Compound  Symmetry  Case  Functional  Remark  Result
W-substitutional Te in freestanding ML 2H-WTe2  -  -  HSE06  the defect holds the carrier little better than the perfect sheet does; such values missed their lab check  ε(-1/-2) − Ev 1.64 eV; Ec − ε(-1/-2) -0.12 eV; (-1/-2) charge transition level relative to the vacuum level -3.35 eV
GeSi3  P-4m2  Re_{Ge} defect, alloy with ordered site occupancies  HSE06  spin-orbit coupling matters here, and is left out; less sure for a partly filled d or f shell; this method missed its lab check  ε(0/-1) − Ev 0.34 eV; Ec − ε(0/-1) 0.59 eV